Computed values

## C12H12Ho2N2O16 (P-1)
r²SCAN+rVV10 results
per-atom electron population of the occupied C(2p) states: 2.2
VBM-referenced center of mass of the occupied C 2p partial DOS: -5.60 eV
per-atom electron population of the occupied O(2p) states: 4.7
VBM-referenced center of mass of the occupied O 2p partial DOS: -3.27 eV

## In2GaSn3 (Cmmm, no. 65)
r2SCAN results
Re(ε) at 633 nm: -45
imaginary relative permittivity (2nk) at 633 nm: 25

## C11H10N2O3 (P21/m)
r²SCAN+rVV10 results
V/N: 9 Å3/atom

## HgNpCl5 (P-1)
HSE06 results
computed minimum direct band gap: 2.75 eV

## C18H33N3O5 (P1, no. 1)
r²SCAN + SOC results
valence-band spin splitting: 0.00 meV
spin splitting of the conduction band: 0.00 meV

## K2CaCoF6 (P2/m)
r²SCAN+U results
hole effective mass along a: 33 mₑ

## Ca5O4(OH)2 (P-3m1)
r²SCAN+rVV10 results
per-atom electron population of the occupied O(2p) states: 5.4
VBM-referenced center of mass of the occupied O 2p partial DOS: -1.25 eV
per-atom electron population of the occupied H(1s) states: 0.3
VBM-referenced center of mass of the occupied H 1s partial DOS: -5.46 eV

## Ag2(NH3)(N5)2 (P21/c)
r2SCAN results
E_hull: 390 meV/atom
E_coh: 3.79 eV/atom
D_calc: 3.21 g/cc